Compound  System  Functional  Remark  one third of the trace of the optical dielectric tensor
P42/nmc tetragonal ZrO2 containing 9.38% scandium and 9.38% vanadium on the metal sites  relaxed lattice parameters and positions (zero stress), one Zr26Sc3V3O64 SQS, no configurational averaging  GGA-PBEsol  not checked against measurements; the cell is held, and may deform if free  5.71
HfO2:Al (Pca2₁, 6.25% cation-site substitution, 1.56% of O sites vacant for charge balance)  relaxed lattice parameters and positions (zero stress), one Hf30Al2O63 SQS, no configurational averaging  r²SCAN  not checked against measurements  4.60